DFT results

PBEsol gives tetragonal SiC<sub>3</sub> (space group P-4m2, tetragonal) a B<sub>0</sub> of 291 GPa.
PBEsol predicts that rhombohedral WTi<sub>4</sub>C<sub>5</sub> (space group R-3m, rhombohedral) has a mean density of states in a window of roughly ±0.4 eV centred on E<sub>F</sub> of 0.259 states/eV per atom.
PET-OMat-S (machine-learned potential) predicts that cubic ordered GaSb<sub>0.25</sub>As<sub>0.75</sub> (space group P-43m, cubic) has a transverse sound velocity v<sub>t</sub> of the polycrystalline aggregate of 2.622 km s⁻¹ and a Θ<sub>D</sub> (elastic) of 294.4 K.
r2SCAN+D4 predicts that a 2D sheet of monoclinic BiSbTe<sub>3</sub> (space group P2/m, monoclinic) (1 layer thick) has an E<sub>vac</sub> − E<sub>CBM</sub> of 4.15 eV.
PET-OMAD-S (machine-learned potential) predicts that a 2D sheet of orthorhombic WCTe (space group Cmc2<sub>1</sub>, orthorhombic) (1 layer thick) (remark: doubtful: it includes the strain energy of another functional's geometry) has a ΔE<sub>f</sub> of 0.44 eV per atom.
HSE06 gives MgZnS2 (space group P-4m2) a calculated band-gap energy of 3.71 eV.
PET-OMAD-S (machine-learned potential) gives orthorhombic TiNb<sub>2</sub>N<sub>3</sub> (space group Cmcm, orthorhombic) a V/N of 10.1 Å³ per atom.
EAM (force field) predicts that PtAl (space group P4/mmm) (remark: doubtful: it relaxed to a cell whose proportions differ from the given one's by over 8%) has a V/N of 15.6 Å³ per atom.
LDA predicts that a (100)-oriented monoclinic TaMnGe<sub>4</sub> surface (space group C2/m, monoclinic) (4.1 Å slab) has a mean NN distance of 2.565 Å, a film thickness (nucleus to nucleus) of 2.574 Å and a smallest interatomic separation of 2.530 Å.
HSE06 predicts that Ba2BiSbO4Cl2 (space group Amm2) has a calculated largest energy gap near the Fermi level of 4.022 eV and a calculated energy gap between occupied and unoccupied states of 4.022 eV.
SevenNet-0 (machine-learned potential) gives a (100)-oriented orthorhombic Ti<sub>2</sub>Mo<sub>2</sub>CN surface (space group Imm2, orthorhombic) (8.4 Å slab) a specific surface energy of 1.85 J m-2.
PBE gives a (11-20)-oriented rhombohedral NiPd surface (space group R-3m, rhombohedral) (7.9 Å slab) an electron work function of 4.67 eV.
r2SCAN predicts that a neutral Pt-on-Y antisite in YPt2Si2 (space group P4/nmm) (30-atom cell, from the pure elements) has a formation energy E<sub>f</sub> of 4.06 eV.
PET-MAD-S 1.6 (machine-learned potential) gives an As substitutional on Te (As<sub>Te</sub>) (site 2 of 6) in trigonal HfZrSeTe<sub>3</sub> (space group P3m1, trigonal) (1 in every 18 substituted) (remark: doubtful: it includes the strain energy of another functional's geometry) a substitutional energy of 0.87 eV.
r2SCAN predicts that a neutral Rh vacancy (V<sub>Rh</sub>) in Cr3Si-type Nb<sub>3</sub>Rh (32-site supercell, μ_Rh at the Rh-rich limit) (remark: doubtful: it includes the strain energy of another functional's geometry) has a formation energy E<sub>f</sub> of 4.68 eV.
MACE-MPA-0 (machine-learned potential) predicts that orthorhombic PtNiGe (space group Pmmn, orthorhombic) has a ΔE<sub>f</sub> of -0.28 eV per atom.